Simulation summary

Compound	Symmetry	System	Functional	Remark	Result
one Li atom on free-standing monolayer h-BN with a six-atom hole (one ring) whose 6 rim atoms each carry one H	-	-	rev-vdW-DF2 on r2SCAN+rVV10 geometries	the same calculation in r2SCAN+rVV10 missed its lab check	adsorption energy at the most stable site, relative to the isolated atom (positive = bound) 0.30 eV; transition-state energy relative to the isolated atom, for passage through the sheet 0.17 eV; energy at the global minimum site vs. adatom on the pristine sheet -0.12 eV; transition-state energy for passing through the sheet, relative to an adatom on the pristine sheet 0.35 eV
one Rh atom on free-standing monolayer 1H-WS2 with two S vacancies, one in each face and as close as they can be	-	-	HSE06+rVV10 on r2SCAN+rVV10 geometries	the same calculation in r2SCAN+rVV10 missed its lab check	adsorption energy at the most stable site, relative to the isolated atom (positive = bound) 4.41 eV; transition-state energy relative to the isolated atom, for passage through the sheet -0.98 eV; energy at the global minimum site vs. adatom on the pristine sheet -2.03 eV; transition-state energy for passing through the sheet, relative to an adatom on the pristine sheet 1.40 eV
copper (Cu)	#225	Mg-Cl pair (Mg on Cu's site and Cl on Cu's site), 3.57 Å pair in a 108-site cell, parent sites 3.57 Å apart, 4 host atoms common to both first shells	PBEsol on rescaled r2SCAN geometries	the same calculation in r2SCAN missed its lab check on indium's pairs in Cu and Ag	Eb (positive if bound) -0.037 eV
Cd single atom on free-standing graphene with a V_C defect whose 3 nearest-neighbour atoms are substituted by N	-	-	rev-vdW-DF2 on r2SCAN+rVV10 geometries	the same calculation in r2SCAN+rVV10 missed its lab check	adsorption energy at the most stable site, relative to the isolated atom (positive = bound) 0.87 eV; transition-state energy relative to the isolated atom, for passage through the sheet 3.80 eV; energy at the global minimum site vs. adatom on the pristine sheet -0.73 eV; transition-state energy for passing through the sheet, relative to an adatom on the pristine sheet 3.94 eV
single Rh atom on freestanding pristine hexagonal bilayer SiO2	-	-	rev-vdW-DF2 on r2SCAN+rVV10 geometries	the same calculation in r2SCAN+rVV10 missed its lab check	adsorption energy at the most stable site, relative to the isolated atom (positive = bound) 0.84 eV; transition-state energy relative to the isolated atom, for passage through the sheet -0.61 eV
isolated V atom on substrate-free 1H-WS2 single layer with a through-thickness S divacancy, one S atom missing from each face at the same lateral site	-	-	RPBE on r2SCAN+rVV10 geometries	the same calculation in r2SCAN+rVV10 missed its lab check	adsorption energy at the most stable site, relative to the isolated atom (positive = bound) 3.04 eV; transition-state energy relative to the isolated atom, for passage through the sheet 0.29 eV; energy at the global minimum site vs. adatom on the pristine sheet -1.49 eV; transition-state energy for passing through the sheet, relative to an adatom on the pristine sheet 1.83 eV
1T-HfSe2 monolayer, free-standing, with one top-side Se point vacancy and one Cr atom	-	-	HSE06+rVV10 on r2SCAN+rVV10 geometries	the same calculation in r2SCAN+rVV10 missed its lab check	adsorption energy at the most stable site, relative to the isolated atom (positive = bound) 2.47 eV; energy at the global minimum site vs. adatom on the pristine sheet -0.43 eV
Al on free-standing 1L h-BN with a V_B whose 3 under-coordinated rim atoms are replaced by O	-	-	HSE06+rVV10 on r2SCAN+rVV10 geometries	the same calculation in r2SCAN+rVV10 missed its lab check	adsorption energy at the most stable site, relative to the isolated atom (positive = bound) 0.44 eV; transition-state energy relative to the isolated atom, for passage through the sheet 1.02 eV; energy at the global minimum site vs. adatom on the pristine sheet -0.12 eV; transition-state energy for passing through the sheet, relative to an adatom on the pristine sheet 1.34 eV
Ga adatom on free-standing single-layer hexagonal BN with a four-atom vacancy (one N plus its three nearest neighbours) and 6 O-substituted rim atoms	-	-	RPBE on r2SCAN+rVV10 geometries	the same calculation in r2SCAN+rVV10 missed its lab check	adsorption energy at the most stable site, relative to the isolated atom (positive = bound) 0.01 eV; transition-state energy relative to the isolated atom, for passage through the sheet 0.88 eV; energy at the global minimum site vs. adatom on the pristine sheet -0.08 eV; transition-state energy for passing through the sheet, relative to an adatom on the pristine sheet 0.80 eV
aluminum (Al)	#225	Ru-N pair (Ru on Al's site and interstitial N), supercell size: 108 sites	RPBE on rescaled r2SCAN geometries	not checked against measurements; takes r2SCAN's k-mesh correction, which is too large for this functional; may not be converged with the k-mesh	binding energy of the lowest-energy configuration found (positive = attractive) 0.086 eV
one N atom on free-standing graphene with a six-atom hole (one ring) whose 6 rim atoms are replaced by N	-	-	HSE06-D3(BJ) on r2SCAN+rVV10 geometries	barely checked against measurements	adsorption energy at the most favorable site (isolated-atom reference, positive if exothermic) 1.85 eV; energy relative to ½ N2 (at its deepest site) 3.02 eV; energy relative to an adatom on the pristine sheet (at its deepest site) -1.44 eV
Zn single atom on free-standing 1H-phase MoS2 monolayer with one Nb dopant occupying one Mo site	-	-	r2SCAN+rVV10	this method missed its lab check	adsorption energy at the most stable site, relative to the isolated atom (positive = bound) 1.02 eV; transition-state energy relative to the isolated atom, for passage through the sheet 4.16 eV; energy change on moving one Zn atom from the bulk to its most stable site 0.67 eV; energy at the through-sheet saddle point with respect to bulk zinc 5.85 eV; energy at the global minimum site vs. adatom on the pristine sheet -0.83 eV; transition-state energy for passing through the sheet, relative to an adatom on the pristine sheet 4.36 eV
one Ru atom on free-standing monolayer 1H-TaS2 with two S vacancies, one in each face and as close as they can be	-	-	rev-vdW-DF2	the same calculation in r2SCAN+rVV10 missed its lab check	adsorption energy at the most stable site, relative to the isolated atom (positive = bound) 7.36 eV; transition-state energy relative to the isolated atom, for passage through the sheet -5.27 eV; energy change on moving one Ru atom from the bulk to its most stable site -0.20 eV; energy at the through-sheet saddle point with respect to bulk ruthenium 1.89 eV; energy at the global minimum site vs. adatom on the pristine sheet -2.06 eV; transition-state energy for passing through the sheet, relative to an adatom on the pristine sheet 0.03 eV
K single atom on free-standing 1H-phase MoS2 monolayer with one Re dopant occupying one Mo site	-	-	HSE06+rVV10 on r2SCAN+rVV10 geometries	the same calculation in r2SCAN+rVV10 missed its lab check	adsorption energy at the most stable site, relative to the isolated atom (positive = bound) 2.19 eV; transition-state energy relative to the isolated atom, for passage through the sheet 7.92 eV; energy at the global minimum site vs. adatom on the pristine sheet -0.28 eV; transition-state energy for passing through the sheet, relative to an adatom on the pristine sheet 9.84 eV
Ir adatom on free-standing 1H-WSe2 monolayer with a WSe_3 vacancy cut from the upper face, one W removed with three of its Se neighbours	-	-	rev-vdW-DF2 on r2SCAN+rVV10 geometries	the same calculation in r2SCAN+rVV10 missed its lab check	adsorption energy at the most stable site, relative to the isolated atom (positive = bound) 8.00 eV; transition-state energy relative to the isolated atom, for passage through the sheet -7.99 eV; energy at the global minimum site vs. adatom on the pristine sheet -5.17 eV; transition-state energy for passing through the sheet, relative to an adatom on the pristine sheet -5.16 eV
one Li atom on free-standing pristine graphene sheet under 4% biaxial tension	-	-	r2SCAN+rVV10	this method missed its lab check	adsorption energy at the most stable site, relative to the isolated atom (positive = bound) 1.76 eV; transition-state energy relative to the isolated atom, for passage through the sheet 4.08 eV; energy change on moving one Li atom from the bulk to its most stable site -0.14 eV; energy at the through-sheet saddle point with respect to bulk lithium 5.70 eV